DFT results

| formula | system | theory | Ge-N Wiberg bond order (bond to the leaving group) | intrinsic atomic orbital charge on the central Ge [e] | intrinsic atomic orbital charge on the leaving N [e] |
|---|---|---|---|---|---|
| second intermediate in the aqueous cleavage of the Ge-N bond of GeF3-NH2 (a cluster model of the oxidised surface of a nitride of Ge) by OH⁻ | 3 further explicit waters, etchant at 1 mol/L, associative path; at this point: adduct | ωB97M-V/SMD//B3LYP-D4 | 0.71 | 1.75 | -0.94 |